Computed values

amorphous In-Ga oxide (In:Ga = 1:5), Ga atom (with a share of the trapped electrons; neighbours O at 1.89, 1.92 and 1.92 Å; H at 2.13 Å; nearest metal Ga at 2.39 Å; 1.44 Å from the defect) at an O vacancy holding one H (charge -1; as H on metal; the missing O was bonded to 1 In and 2 Ga; nearest metals Ga at 1.4 Å, Ga at 1.6 Å, In at 2.4 Å, Ga at 2.9 Å and Ga at 3.4 Å) by HSE06 on r2SCAN geometries (remark: such values missed their lab check; a learned potential made the glass; metals trap two of the electrons, and in HSE06 such forms are almost never as stable as charge +1) => quadrupole coupling C_Q of ⁷¹Ga -28.9 MHz, field-gradient asymmetry η 0.25
amorphous gallium zinc oxide with an atomic Ga:Zn ratio of 5:1, Ga atom (bonded to 4 O at 1.81 to 1.88 Å) (the 4th highest in coupling of 4 such), defect-free, quenched sample 6 by LAK on r2SCAN geometries (remark: such values missed their lab check; a learned potential made the glass) => quadrupole coupling C_Q of ⁷¹Ga -12.4 MHz
amorphous indium gallium oxide with an atomic In:Ga ratio of 1:2, Ga atom (bonded to 4 O at 1.80 to 1.88 Å), defect-free, quenched sample 8 by r2SCAN with semicore states (remark: such values missed their lab check; a learned potential made the glass) => quadrupole coupling C_Q of ⁷¹Ga 23.9 MHz
amorphous In-Ga-Zn oxide (In:Ga:Zn = 1:4:1), Ga atom (bonded to 5 O at 1.87 to 1.95 Å), defect-free, quenched sample 4 by r2SCAN with semicore states (remark: such values missed their lab check; a learned potential made the glass) => quadrupole coupling C_Q of ⁷¹Ga 25.4 MHz
amorphous gallium zinc oxide with an atomic Ga:Zn ratio of 2:1, Ga atom (bonded to 4 O; 3.61 Å from the defect) at interstitial H (charge +1; as a hydroxyl; nearest metals Ga at 2.3 Å, Zn at 2.6 Å, Zn at 2.6 Å, Ga at 3.1 Å and Zn at 3.1 Å) by HSE06 on r2SCAN geometries (remark: such values missed their lab check; a learned potential made the glass) => quadrupole coupling C_Q of ⁷¹Ga 22.3 MHz